Calculated properties

Compound; Space group; System; experiment; Functional; Remark; Result
Ba2AlBiO6; #225; -; -; DFT (r2SCAN); -; volume 13.4 Å^3/atom
MnFe5Al4; #123; -; -; DFT (PBEsol); doubtful; volume 11.3 Å^3/atom
bromotrifluoromethane; #36; -; -; BEEF-vdW; -; calculated smallest valence-to-conduction band gap at the same k-point 4.746 eV
NbPd5Si; #123; -; -; DFT (r2SCAN); -; "second-order elastic constant C33 280.7 GPa; second-order elastic constant C44 62.04 GPa; VRH Poisson's ratio 0.362; speed of sound (longitudinal, polycrystalline) 5.219 km/s; polycrystalline shear wave velocity 2.427 km/s; Debye temperature from elastic wave velocities 327.9 K"
MnSTe; #216; -; -; DFT (r2SCAN); -; E_f -0.38 eV atom⁻¹
Cs2CaMn2Te4; #12; +0.8% isotropic strain within the (010) plane; -; DFT (r2SCAN); doubtful; hole effective mass (harmonic mean over directions) 0.622 mₑ
orthorhombic bismuth selenide; -; [010] axis strained uniaxially by -0.75%; unstrained Bi2Se3 (R-3m): band gap = 0.3 eV (298 K); hybrid DFT (HSE06); -; calculated smallest valence-to-conduction band gap at the same k-point 1.535 eV
In4AsSb3; Pmm2; -; -; DFT (r2SCAN); -; volume 33.5 Å^3/atom